Simulation summary

compound & space group & system & theory & remark & result \\
\hline
RuSb2Te & P21/c & element: Sb & r2SCAN+rVV10, harmonic & - & minimum optical phonon frequency at q = 0 (r2SCAN, imaginary given as negative) 58 cm⁻¹; highest q = 0 phonon frequency from the analytic part of the r2SCAN dynamical matrix 253 cm⁻¹; lowest cell-doubling phonon frequency (r2SCAN, negative if imaginary) 44 cm⁻¹; largest imaginary phonon frequency (r2SCAN, given as negative, 0 if none) 0 cm⁻¹; maximum phonon wavenumber at the r2SCAN level 264 cm⁻¹; avg. phonon freq. (DFT, r2SCAN) 157 cm⁻¹ \\
KSrAu2Sb2 & P-3m1 & - & phonons alone in PBEsol, at 300 K & - & electron mean free path at room temperature 16.9 nm \\
Na2CrH2F8 & C2/m & - & r2SCAN+U & the magnetic order is undecided & magnetic moment 0.2 μB/atom \\
HgSbO3 & P-31m & - & r2SCAN with independent particles and HSE06's gap & - & IPA optical dielectric constant 4.04; variation of the optical absorption onset with polarisation 1.08 eV; theoretical maximum solar cell efficiency for a film 500 nm thick 16.4 %; abs. coeff. (589 nm) 0.00 per μm \\
LiBeH2(BH4) & C2 & - & DFT-r2SCAN & - & E_form -0.2 eV atom⁻¹ \\
KMo3S3 & P63/m & - & r2SCAN+rVV10, from the optical spectrum & - & intraband plasma frequency 1.87 eV \\
KZnAs & P63/mmc & - & r2SCAN+rVV10 & - & lowest Γ-point optical vibrational wavenumber 51 cm⁻¹; highest phonon frequency at Γ with the non-analytical term correction 272 cm⁻¹ \\
D024 TiPd3 & P63/mmc & - & PBEsol, quasi-harmonic to first order & - & PBEsol mean coefficient of linear thermal expansion (CLTE) between 300 and 1000 K 10.7 ppm/K; PBEsol coefficient of linear thermal expansion (CLTE) at room temperature, averaged over the three axes 10.3 ppm/K; mode-averaged Grüneisen parameter at room temperature calculated with the PBEsol functional 2.31; α_V B_T (300 K, PBEsol) 6.29 MPa/K \\
Na2Ca5I12 & C2/m & - & DD-r2SCANH with spin-orbit coupling & - & calculated bandgap 5.7 eV \\
YMgOsH6 & F-43m & - & DFT-r2SCAN & - & magnetic moment 0.0 μB/atom \\
YSCl & Pmmn & - & r2SCAN+rVV10 & - & atomic volume 26 A^3/atom \\
L21 Au2HfIn & - & - & DFT-r2SCAN & - & magnetic moment 0.0 μB/atom \\
Li4Ag2Te3 & P-3m1 & element: Ag & PBEsol, harmonic & - & lowest non-acoustic phonon frequency at Γ using the PBEsol functional (negative values denote imaginary modes) 26 cm⁻¹; PBEsol wavenumber of the highest mode at q = 0 with no LO-TO correction 337 cm⁻¹; PBEsol frequency of the softest cell-doubling mode (negative values denote imaginary modes) -32 cm⁻¹; PBEsol minimum phonon frequency ω_min (negative if imaginary, otherwise set to 0) -32 cm⁻¹; ω_max (PBEsol phonons) 360 cm⁻¹ \\
BiTeO3F & P21 & - & r2SCAN+rVV10 & - & lowest Γ-point optical vibrational wavenumber 62 cm⁻¹; highest phonon frequency at Γ with the non-analytical term correction 802 cm⁻¹; minimum eigenvalue of the static dielectric tensor 17.20 \\
ordered Mg0.8Zn0.2O & I4/mmm & - & a calculation of effective masses (r2SCAN on HSE06's structure, without spin-orbit coupling) & - & averaged hole mass from the r2SCAN meta-GGA 0.87 mₑ; electron density-of-states effective mass 0.39 mₑ; electron effective mass in the lightest direction 0.36 mₑ; electron effective mass in the heaviest direction 0.48 mₑ; splitting between the lowest and next conduction bands at the conduction band minimum 2.77 eV; hole density-of-states effective mass 2.96 mₑ \\
AlWO4 & C2/m & - & r2SCAN, Reuss's bound at 300 K & - & bulk modulus (Reuss bound) at room temperature calculated with r²SCAN 255.6 GPa \\
Na3Y(BO3)2 & P21/c & - & DFT-r2SCAN & - & clamped-ion dielectric permittivity ε(∞) 2.64; lowest Γ-point optical vibrational wavenumber 64 cm⁻¹; highest phonon frequency at Γ with the non-analytical term correction 1419 cm⁻¹; average polar-mode frequency ⟨ω⟩ 116 cm⁻¹ \\
Li2RhSi & F-43m & - & DFT-r2SCAN & - & r2SCAN resistivity of a square wire of width 8 nm at room temperature 21.8 μΩ cm \\
TaAu2 & P6/mmm & element: Au & PBEsol, harmonic & - & PBEsol rms displacement of Au along one axis at 298 K 0.072 Å \\
KCO2(NO3) & P1 & - & DFT-r2SCAN & - & static k value 4 \\
TlLuSe2 & R-3m & - & r2SCAN+rVV10 & - & atomic volume 27 A^3/atom \\
LaAuGe & P63mc & - & r2SCAN+rVV10 & - & E_form -1.0 eV atom⁻¹ \\
Pb2MgWO6 & R-3 & temperature: 600, bands: hse06, doping: 21 & r2SCAN's bands fitted to HSE06's (with spin-orbit coupling) & - & HSE06+SOC band gap of the bands used (negative for band overlap) 3.21 eV \\
K2Ca(TeO3)2 & R-3m & - & DFT-HSE06 & - & calculated bandgap 4.9 eV \\